DFT results

With DFT-r2SCAN, we obtain for the (100) surface of ScCo2Ni2InSn2 (P-4m2) (slab: large) a r²SCAN adsorption energy of O of -2.20 eV.
Calculations on LaZnGa (#194) with DFT-r2SCAN yield a modulus of elasticity in shear of 46 GPa and a Young's modulus of 112 GPa.
Calculations on Mg3Nb6O11 (#164) with DFT-HSE06 yield a net spin moment of 0.00 μB per atom.
With DFT-r2SCAN, we obtain for ZrSn (#225) a volumetric mass density of 6.99 g/cm³, a cohesion energy of 4.90 eV atom⁻¹ and a N(EF) of 0.24 per eV per atom.
Calculations on a (10-10)-oriented surface of Sc2RuAl3 (#194) with DFT-PBEsol yield a work function of 3.57 eV.
Calculations on Nb2B (#164) with DFT-r2SCAN yield an average volume per atom of 14.7 Å³ per atom.
With DFT-r2SCAN, we obtain for a (11-20)-oriented surface of Sr3Cu8Sn4 (#186) a work function of 3.07 eV.
Calculations on Ca2AuZn5 (Cmcm) with DFT-r2SCAN yield a formation energy of -0.40 eV atom⁻¹.